DFT results

| formula | space group | theory | remark | magnetic moment [Bohr magnetons per atom] |
|---|---|---|---|---|
| monoclinic Bi3S6Tb | P21/m | r²SCAN+rVV10 | 4f moments left out | 0.00 |
| tetragonal Al2GeTe | I-42d | HSE06+D3 | - | 0.00 |
| rhombohedral OsTa8 | R-3 | r²SCAN | - | 0.00 |
| orthorhombic O15Pb5Ti3Zr2 | Amm2 | HSE06 | - | 0.00 |